DFT results

Within HSE06 + one-dimensional multiphonon theory, the P_Si–P_Si center in beta-Si₃N₄ (net spin moment: 0 μB for charge 0, 1 μB for charge -1) (remark: it has rearranged away from the named sites; one charge is never the lowest (negative U); from an extrapolated curve; such values missed their lab check badly, and real capture can be far faster) is found to have a direct nonradiative multiphonon electron capture cross section at T = 300 K, initial charge state 0 of 1.7e-16 cm², a direct nonradiative multiphonon electron capture cross section at T = 150 K, initial charge state 0 of 1.5e-16 cm², a direct nonradiative multiphonon electron capture cross section at T = 450 K, initial charge state 0 of 2.4e-16 cm², a nonradiative electron capture coefficient at 300 K, direct multiphonon emission, for a center initially in charge state 0 of 2.4e-09 cm³/s and a thermal activation energy of σ_n near 300 K, electron capture at q = 0 of 0.02 eV.
Sr-doped wurtzite Zn₀.₆₇Mg₀.₃₃O with Sr on 16.7% of cation sites (stress-free, Zn₂₄Mg₁₆Sr₈O₄₈ SQS supercell, one configuration, monodomain) was studied in PBEsol (remark: not checked against measurements), where its elastic stiffness C11 equals 150 GPa, its elastic stiffness C12 equals 93 GPa, its elastic stiffness C13 equals 87 GPa, its elastic stiffness C33 equals 150 GPa and its elastic stiffness C44 equals 33 GPa.
A surface Cu atom (bonded to H and 9 Cu; level with the adsorbate-free surface's top heavy atom; one of 2 alike) beside the adsorbed product of the step AlHMe2 → AlMe2* + H* on clean Cu(111) (adsorbate coverage of 1.14 per nm²) was studied in r2SCAN on r2SCAN+rVV10 geometries (remark: the product may have lower forms), where its ground-state q_Bader(Cu) equals 0.07 e, its Bader atomic charge q(Cu) in the core-hole final state, hole charge counted equals 0.56 e and its initial-state Cu 2p3/2 CLS range over like atoms (max − min) equals 0.07 eV.
Within PBE0-D3(BJ)/SMD//B3LYP-D4 with no outer waters, the aqueous conversion of [Fe(C4H5NO4)(H2O)3]⁺ (distorted octahedral, sextet, ligand bound by 1 amine N and 2 carboxyl O) to [Fe(C4H5NO4)(H2O)3]⁺ (octahedral, sextet, ligand bound by 1 amine N and 2 carboxyl O) (ligand, in any protonation state: iminodiacetate) (remark: not checked against measurements) is found to have a standard Gibbs energy difference (products − reactants) at 25 °C of 0.3 kJ/mol.
Within r2SCAN with a full core hole, an O atom (of a hydroxyl; neighbours Ga at 1.98 Å (which has 4 O), In at 2.24 Å (5 O), In at 2.31 Å (6 O); H at 1.031 Å; 1.03 Å from the defect) at interstitial H (charge +1; as a hydroxyl; nearest metals In at 2.6 Å, In at 2.7 Å, Ga at 2.7 Å, In at 2.8 Å and In at 3.0 Å) in amorphous indium gallium zinc oxide with an atomic ratio of In:Ga:Zn = 2:1:2 (1 eV smearing, energy calibration from the experimental ZnO peak position) (remark: such values missed their lab check; a learned potential made the glass) is found to have an E_onset (O K-edge, σ = 0.25 Mb) of 532.93 eV, an O K-edge XAS centroid (528–548 eV) of 539.94 eV, an energy position of peak 1 of 2 in the O K-edge X-ray absorption near-edge structure of 534.4 eV and an O K-edge photoabsorption peak location (no. 2 of 2) of 540.2 eV.
Y on Al's site next to Y on Al's site in α-Al2O3 [R-3c] (charge -1, spin 1/2, about C1 symmetry, nucleus: Y with 7 O at 2.09 to 3.02 Å, part of the defect, 3.25 Å from the atom with the most spin) was studied in r2SCAN on HSE06 geometries (remark: hardly checked against measurements for such a metal; the orbital term is left out, and may be large; the isotropic part lacks core polarization), where its ⁸⁹Y isotropic hyperfine coupling constant equals -21.4 MHz and its axial component b of the ⁸⁹Y hyperfine tensor (where A∥ = a + 2b) equals -3.01 MHz.
The H_P defect in zinc-blende BP [F4̄3m] (-1 charge state, spin 1/2, H relaxed off-center) was studied in PBEsol (remark: from a small supercell, whose images affect the defect strongly), where its on-site force constant of H along the softest direction equals 2.3 eV/Å², its H self-force constant in the principal direction of intermediate stiffness equals 2.6 eV/Å² and its H self-force constant along the stiffest principal axis equals 23.2 eV/Å².
the reaction SiH3SiH2* → SiH3* + SiH2* on Si-terminated Mo5Si3(110) was studied in r2SCAN+rVV10//rev-vdW-DF2 (remark: the same calculation in rev-vdW-DF2 missed its lab check), where its activation energy (E_a) relative to the adsorbed reactant state equals 0.38 eV.
Within ωB97M-V/SMD//B3LYP-D4 with no outer waters, the binding of C₃H₂O₄²⁻ to [Pd(C₃H₂O₄)(H₂O)₂] in water to give [Pd(C₃H₂O₄)₂]²⁻ and 2 H₂O (ligand, in any protonation state: malonate) (remark: this method missed its lab check; the method's mean absolute error on like measurements is 9.3 log units) is found to have a log10 of the complex formation constant at 25 °C of 15.7 and a Δ_rG° at 25 °C of -89.4 kJ/mol.
Within PBEsol, Ge diffusion in bulk hcp Ru (remark: the same calculation in r2SCAN missed its lab check) is found to have an E_m of the substitutional Ge–Ru vacancy pair of 2.14 eV.
a 4-atom Re cluster on bare wurtzite ZnO(10-10) was studied in r2SCAN+rVV10 (remark: this method missed its lab check; reactions weren't searched for, so a lower one may exist), where its energy of the configuration with broken surface bonds relative to the lowest-energy intact one equals -2.90 eV.
an extra Mo atom in amorphous SiO2 of low density (charge +1, mean over cells) was studied in r2SCAN (remark: the glass is a bond-switching model), where its QTAIM charge of Mo at the start of migration equals 0.88 e, its total spin moment at the initial state (IS) of the hop equals 5 μB, its shortest interatomic distance to Mo in the initial state of migration equals 2.27 angstrom and its lattice strain energy of the amorphous network before the migration jump equals 0.48 eV.